Simulation summary

Mg3Sc2Os (space group P4/mmm) | DFT (r2SCAN) | enthalpy of formation -0.27 eV per atom
CuV2O6 (copper metavanadate) (space group P-1), +0.5% uniaxial deformation along [001] | MACE-MPA-0+D3(BJ) (machine-learned potential) | mean atomic volume 12.4 Å³/atom
ordered Ga0.875Al0.125 (space group Fm-3m) | DFT (r2SCAN) | crystallographic density D_x 6.089 g/cm3 | average nearest-neighbour interatomic distance 2.917 Å | a-axis lattice constant 8.252 Å | average distance from the Ga site to its 12 nearest neighbors 2.917 Å
BaLaNO (space group R3m), biaxial ε_∥ = +1%, (10-10) plane | AM05 | energy difference ΔE with respect to the unstrained lattice 1.594 meV atom⁻¹ | mean in-plane normal stress in the tension-positive convention 1.351 GPa